First-principles data

Q: What does r2SCAN+rVV10 give for non-crystalline (Al2O3)0.342(MgO)0.658 (remark: a learned potential made the glass)?
A: The mean Born effective charge (BEC) on aluminum atoms is 2.59 e, the mean Born effective charge (BEC) on magnesium atoms is 1.99 e and the mean Born effective charge (BEC) on oxygen atoms is -1.83 e.

Task: estimate the r2SCAN+rVV10 result for non-crystalline (ZnO)0.654(Ga2O3)0.151(Al2O3)0.107(ZrO2)0.088 (remark: a learned potential made the glass).
Answer: mean Born effective charge (BEC) on aluminum atoms 2.78 e, mean Born effective charge (BEC) on gallium atoms 2.86 e, mean Born effective charge (BEC) on oxygen atoms -2.02 e, mean Born effective charge (BEC) on zinc atoms 2.09 e and mean Born effective charge (BEC) on zirconium atoms 4.71 e

Q: What does r2SCAN+rVV10 give for non-crystalline (Ta2O5)0.429(TiO2)0.571 (remark: a learned potential made the glass)?
A: The mean Born effective charge (BEC) on oxygen atoms is -2.59 e, the mean Born effective charge (BEC) on tantalum atoms is 6.51 e and the mean Born effective charge (BEC) on titanium atoms is 5.16 e.

Task: estimate the r2SCAN+rVV10 result for amorphous Zr64Y36 oxide (remark: a learned potential made the glass).
Answer: mean Born effective charge (BEC) on oxygen atoms -2.54 e, mean Born effective charge (BEC) on yttrium atoms 3.90 e and mean Born effective charge (BEC) on zirconium atoms 5.06 e

Task: estimate the r2SCAN+rVV10 result for amorphous Hf65Pb25Si10 oxide (remark: a learned potential made the glass).
Answer: mean Born effective charge (BEC) on hafnium atoms 4.92 e, mean Born effective charge (BEC) on oxygen atoms -2.45 e, mean Born effective charge (BEC) on lead atoms 3.02 e and mean Born effective charge (BEC) on silicon atoms 3.55 e

Task: estimate the r2SCAN+rVV10 result for non-crystalline (ZnO)0.52(SiO2)0.3(WO3)0.18 (remark: a learned potential made the glass).
Answer: mean Born effective charge (BEC) on oxygen atoms -1.85 e, mean Born effective charge (BEC) on silicon atoms 3.35 e, mean Born effective charge (BEC) on tungsten atoms 5.19 e and mean Born effective charge (BEC) on zinc atoms 2.18 e

Task: estimate the r2SCAN+rVV10 result for non-crystalline As29Se71 (remark: a learned potential made the glass).
Answer: mean Born effective charge (BEC) on arsenic atoms 1.68 e and mean Born effective charge (BEC) on selenium atoms -0.68 e

Q: What does r2SCAN+rVV10 give for non-crystalline Si0.56Ba0.34B0.1O1.073N0.358 (remark: a learned potential made the glass)?
A: The mean Born effective charge (BEC) on boron atoms is 1.80 e, the mean Born effective charge (BEC) on barium atoms is 2.65 e, the mean Born effective charge (BEC) on nitrogen atoms is -2.15 e, the mean Born effective charge (BEC) on oxygen atoms is -1.88 e and the mean Born effective charge (BEC) on silicon atoms is 3.05 e.

Q: What does r2SCAN+rVV10 give for non-crystalline Hf0.52Sc0.48O1.091N0.446 (remark: a learned potential made the glass)?
A: The mean Born effective charge (BEC) on hafnium atoms is 4.83 e, the mean Born effective charge (BEC) on nitrogen atoms is -3.20 e, the mean Born effective charge (BEC) on oxygen atoms is -2.63 e and the mean Born effective charge (BEC) on scandium atoms is 3.76 e.

Task: estimate the r2SCAN+rVV10 result for non-crystalline Si0.91B0.09O0.206N1.166 (remark: a learned potential made the glass).
Answer: mean Born effective charge (BEC) on boron atoms 2.02 e, mean Born effective charge (BEC) on nitrogen atoms -2.38 e, mean Born effective charge (BEC) on oxygen atoms -2.01 e and mean Born effective charge (BEC) on silicon atoms 3.30 e

Q: What does r2SCAN+rVV10 give for amorphous Hf67Si18Bi15 oxide (remark: a learned potential made the glass)?
A: The mean Born effective charge (BEC) on bismuth atoms is 4.07 e, the mean Born effective charge (BEC) on hafnium atoms is 4.91 e, the mean Born effective charge (BEC) on oxygen atoms is -2.36 e and the mean Born effective charge (BEC) on silicon atoms is 3.51 e.

Task: estimate the r2SCAN+rVV10 result for non-crystalline (SiO2)0.466(Al2O3)0.227(CaO)0.307 (remark: a learned potential made the glass).
Answer: mean Born effective charge (BEC) on aluminum atoms 2.60 e, mean Born effective charge (BEC) on calcium atoms 2.35 e, mean Born effective charge (BEC) on oxygen atoms -1.74 e and mean Born effective charge (BEC) on silicon atoms 3.05 e

Q: What does r2SCAN+rVV10 give for non-crystalline (SiO2)0.742(Li2O)0.189(B2O3)0.069 (remark: a learned potential made the glass)?
A: The mean Born effective charge (BEC) on boron atoms is 2.18 e, the mean Born effective charge (BEC) on lithium atoms is 1.06 e, the mean Born effective charge (BEC) on oxygen atoms is -1.63 e and the mean Born effective charge (BEC) on silicon atoms is 3.19 e.

Task: estimate the r2SCAN+rVV10 result for non-crystalline (In2O3)0.351(ZnO)0.649 (remark: a learned potential made the glass).
Answer: mean Born effective charge (BEC) on indium atoms 3.21 e, mean Born effective charge (BEC) on oxygen atoms -2.14 e and mean Born effective charge (BEC) on zinc atoms 2.12 e

Task: estimate the r2SCAN+rVV10 result for non-crystalline Hf0.59Al0.41O0.86N0.623 (remark: a learned potential made the glass).
Answer: mean Born effective charge (BEC) on aluminum atoms 2.84 e, mean Born effective charge (BEC) on hafnium atoms 4.67 e, mean Born effective charge (BEC) on nitrogen atoms -2.94 e and mean Born effective charge (BEC) on oxygen atoms -2.43 e

Task: estimate the r2SCAN+rVV10 result for non-crystalline 69.1In2O3-14.1SnO2-16.7ZnO (mol%) (remark: a learned potential made the glass).
Answer: mean Born effective charge (BEC) on indium atoms 3.26 e, mean Born effective charge (BEC) on oxygen atoms -2.15 e, mean Born effective charge (BEC) on tin atoms 4.03 e and mean Born effective charge (BEC) on zinc atoms 2.16 e

Q: What does r2SCAN+rVV10 give for non-crystalline Si10As15Te75 (remark: a learned potential made the glass)?
A: The mean Born effective charge (BEC) on arsenic atoms is 0.96 e, the mean Born effective charge (BEC) on silicon atoms is 1.96 e and the mean Born effective charge (BEC) on tellurium atoms is -0.43 e.

Task: estimate the r2SCAN+rVV10 result for non-crystalline Ge22.22Sb22.22Se55.56 (at.%) (remark: a learned potential made the glass).
Answer: mean Born effective charge (BEC) on germanium atoms 2.22 e, mean Born effective charge (BEC) on antimony atoms 2.45 e and mean Born effective charge (BEC) on selenium atoms -1.86 e

Task: estimate the r2SCAN+rVV10 result for amorphous Sb24S50Te26 (remark: a learned potential made the glass).
Answer: mean Born effective charge (BEC) on sulfur atoms -2.06 e, mean Born effective charge (BEC) on antimony atoms 3.38 e and mean Born effective charge (BEC) on tellurium atoms 0.81 e

Task: estimate the r2SCAN+rVV10 result for non-crystalline (Ta2O5)0.471(HfO2)0.529 (remark: a learned potential made the glass).
Answer: mean Born effective charge (BEC) on hafnium atoms 5.22 e, mean Born effective charge (BEC) on oxygen atoms -2.42 e and mean Born effective charge (BEC) on tantalum atoms 5.85 e

Task: estimate the r2SCAN+rVV10 result for non-crystalline Si0.78Zr0.22O0.348N1.101 (remark: a learned potential made the glass).
Answer: mean Born effective charge (BEC) on nitrogen atoms -2.60 e, mean Born effective charge (BEC) on oxygen atoms -2.22 e, mean Born effective charge (BEC) on silicon atoms 3.37 e and mean Born effective charge (BEC) on zirconium atoms 4.59 e

Q: What does r2SCAN+rVV10 give for non-crystalline (TiO2)0.347(Nb2O5)0.156(ZrO2)0.277(SiO2)0.22 (remark: a learned potential made the glass)?
A: The mean Born effective charge (BEC) on niobium atoms is 5.99 e, the mean Born effective charge (BEC) on oxygen atoms is -2.41 e, the mean Born effective charge (BEC) on silicon atoms is 3.94 e, the mean Born effective charge (BEC) on titanium atoms is 4.89 e and the mean Born effective charge (BEC) on zirconium atoms is 5.46 e.

Task: estimate the r2SCAN+rVV10 result for amorphous Ge30S50Se20 (remark: a learned potential made the glass).
Answer: mean Born effective charge (BEC) on germanium atoms 2.46 e, mean Born effective charge (BEC) on sulfur atoms -1.19 e and mean Born effective charge (BEC) on selenium atoms -0.69 e

Task: estimate the r2SCAN+rVV10 result for amorphous As46Ge20Se34 (remark: a learned potential made the glass).
Answer: mean Born effective charge (BEC) on arsenic atoms 0.23 e, mean Born effective charge (BEC) on germanium atoms 2.12 e and mean Born effective charge (BEC) on selenium atoms -1.55 e